Calculated properties

formula & symmetry & functional & result \\
\hline
orthorhombic RbTl₄Cl₅ & Immm & r2SCAN+rVV10 shifted to the HSE06 gap & refractive index in the long-wavelength limit 1.98; ε_inf 3.91; n at 589 nm 2.05; Δn (long-wavelength limit) 0.013; optical birefringence at 589 nm 0.018; Vd 17 \\
cubic Rb₂SeBr₆ & Fm3̄m & r2SCAN+rVV10 shifted to the HSE06 gap & refractive index in the long-wavelength limit 2.33; ε_inf 5.45; n at 589 nm 2.66; optical absorption edge at 1 μm⁻¹ (direct transitions only) 2.68 eV; theoretical absorption onset energy minus bandgap 0.34 eV; optical absorption edge at 10 μm⁻¹ (direct transitions only) 2.72 eV \\
monoclinic BaAgFeF₇ & Cc & r2SCAN+U shifted to the HSE06 gap & refractive index in the long-wavelength limit 1.62; ε_inf 2.64; n at 589 nm 1.65; Δn (long-wavelength limit) 0.117; optical birefringence at 589 nm 0.141; Vd 27 \\
monoclinic LiFe(SeO₄)₂ & C2/m & r2SCAN+U shifted to the HSE06 gap & refractive index in the long-wavelength limit 1.86; ε_inf 3.45; n at 589 nm 1.91; Δn (long-wavelength limit) 0.017; optical birefringence at 589 nm 0.018; Vd 23 \\
triclinic C₁₆H₁₅IN₂ & P1̄ & r2SCAN+rVV10 shifted to the HSE06 gap & refractive index in the long-wavelength limit 2.04; ε_inf 4.17; n at 589 nm 2.41; Δn (long-wavelength limit) 0.832; optical birefringence at 589 nm 1.546; optical absorption edge at 1 μm⁻¹ (direct transitions only) 2.47 eV \\
monoclinic PbIn₂NpCl₈ & P2/m & r2SCAN+rVV10 shifted to the HSE06 gap & refractive index in the long-wavelength limit 2.03; ε_inf 4.13; n at 589 nm 1.94; Δn (long-wavelength limit) 0.221; optical birefringence at 589 nm 0.209; optical absorption edge at 1 μm⁻¹ (direct transitions only) 1.83 eV \\
monoclinic Rb₂CeSc₂S₆ & C2/m & r2SCAN+rVV10 shifted to the HSE06 gap & refractive index in the long-wavelength limit 2.24; ε_inf 5.00; n at 589 nm 2.40; Δn (long-wavelength limit) 0.223; optical birefringence at 589 nm 0.324; optical absorption edge at 1 μm⁻¹ (direct transitions only) 2.81 eV \\
Ba2CaSi2O6 & R-3m & r2SCAN shifted to the HSE06 gap & refractive index in the long-wavelength limit 1.78; ε_inf 3.18; n at 589 nm 1.81; Δn (long-wavelength limit) 0.001; optical birefringence at 589 nm 0.001; Vd 40 \\
cubic KBaGdWO₆ & F4̄3m & r2SCAN shifted to the HSE06 gap & refractive index in the long-wavelength limit 2.07; ε_inf 4.28; n at 589 nm 2.13; Vd 23; optical absorption edge at 1 μm⁻¹ (direct transitions only) 4.12 eV; theoretical absorption onset energy minus bandgap 0.25 eV \\
NpHBr6 & C2/m & r2SCAN+rVV10 shifted to the HSE06 gap & refractive index in the long-wavelength limit 2.16; ε_inf 4.66; n at 589 nm 2.46; Δn (long-wavelength limit) 0.397; optical birefringence at 589 nm 1.033; optical absorption edge at 1 μm⁻¹ (direct transitions only) 1.79 eV \\
Nb2Ru3Si2 & R3m & r2SCAN shifted to the HSE06 gap & refractive index in the long-wavelength limit 4.75; ε_inf 22.6; n at 589 nm 6.46; Δn (long-wavelength limit) 0.092; optical birefringence at 589 nm 0.435; optical absorption edge at 1 μm⁻¹ (direct transitions only) 1.24 eV \\
C14H9IN2 & P-1 & r2SCAN+rVV10 shifted to the HSE06 gap & refractive index in the long-wavelength limit 1.97; ε_inf 3.90; n at 589 nm 2.13; Δn (long-wavelength limit) 0.700; optical birefringence at 589 nm 0.977; optical absorption edge at 1 μm⁻¹ (direct transitions only) 2.89 eV \\
KTlMoCl6 & P-31c & r2SCAN+U+rVV10 shifted to the HSE06 gap & refractive index in the long-wavelength limit 1.93; ε_inf 3.74; n at 589 nm 2.08; Δn (long-wavelength limit) 0.023; optical birefringence at 589 nm 0.046; optical absorption edge at 1 μm⁻¹ (direct transitions only) 2.22 eV \\
monoclinic Na₄PbGe₂Se₆ & C2 & r2SCAN+rVV10 shifted to the HSE06 gap & refractive index in the long-wavelength limit 2.51; ε_inf 6.29; n at 589 nm 2.77; Δn (long-wavelength limit) 0.122; optical birefringence at 589 nm 0.056; optical absorption edge at 1 μm⁻¹ (direct transitions only) 2.30 eV \\
monoclinic Ca₂InTaO₆ & C2/m & r2SCAN shifted to the HSE06 gap & refractive index in the long-wavelength limit 1.97; ε_inf 3.89; n at 589 nm 2.01; Δn (long-wavelength limit) 0.027; optical birefringence at 589 nm 0.029; Vd 37 \\
hexagonal CmP₃O₉·3H₂O & P6̄ & r2SCAN shifted to the HSE06 gap & refractive index in the long-wavelength limit 1.58; ε_inf 2.51; n at 589 nm 1.60; Δn (long-wavelength limit) 0.050; optical birefringence at 589 nm 0.052; Vd 84 \\
KNa2SbBr6 & R3 & r2SCAN shifted to the HSE06 gap+SOC & refractive index in the long-wavelength limit 1.95; ε_inf 3.80; n at 589 nm 2.05; Δn (long-wavelength limit) 0.006; optical birefringence at 589 nm 0.010; Vd 12 \\
monoclinic Si(SeO₃)₂ & P2₁/c & r2SCAN shifted to the HSE06 gap & refractive index in the long-wavelength limit 1.82; ε_inf 3.30; n at 589 nm 1.84; Δn (long-wavelength limit) 0.087; optical birefringence at 589 nm 0.093; Vd 43 \\
hexagonal RbOsO₃ & P6₃/mmc & r2SCAN shifted to the HSE06 gap & refractive index in the long-wavelength limit 2.50; ε_inf 6.23; Δn (long-wavelength limit) 1.451; optical absorption edge at 1 μm⁻¹ (direct transitions only) 2.19 eV; theoretical absorption onset energy minus bandgap 0.08 eV; optical absorption edge at 10 μm⁻¹ (direct transitions only) 2.21 eV \\
Bi2NiMnO6 & C2/c & r2SCAN+U shifted to the HSE06 gap & refractive index in the long-wavelength limit 2.62; ε_inf 6.86; n at 589 nm 2.82; Δn (long-wavelength limit) 0.052; optical birefringence at 589 nm 0.077; optical absorption edge at 1 μm⁻¹ (direct transitions only) 2.62 eV \\
orthorhombic Bi₂Sn₆Se₉ & Cmcm & r2SCAN+rVV10 shifted to the HSE06 gap & refractive index in the long-wavelength limit 5.25; ε_inf 27.5; n at 589 nm 4.42; Δn (long-wavelength limit) 1.015; optical birefringence at 589 nm 0.811; optical absorption edge at 1 μm⁻¹ (direct transitions only) 0.45 eV \\
monoclinic NiS₆F₂ & C2/m & r2SCAN+rVV10 shifted to the HSE06 gap & refractive index in the long-wavelength limit 2.35; ε_inf 5.50; n at 589 nm 2.47; Δn (long-wavelength limit) 0.479; optical birefringence at 589 nm 0.578; optical absorption edge at 1 μm⁻¹ (direct transitions only) 2.63 eV \\
BaSr2CrO5 & I4/mcm & r2SCAN+U shifted to the HSE06 gap & refractive index in the long-wavelength limit 1.93; ε_inf 3.73; n at 589 nm 1.98; Δn (long-wavelength limit) 0.072; optical birefringence at 589 nm 0.090; Vd 25 \\
triclinic C₂₀H₁₆Cl₂N₂O₄Zn₂ & P1̄ & r2SCAN+rVV10 shifted to the HSE06 gap & refractive index in the long-wavelength limit 1.78; ε_inf 3.16; n at 589 nm 1.82; Δn (long-wavelength limit) 0.324; optical birefringence at 589 nm 0.369; Vd 23 \\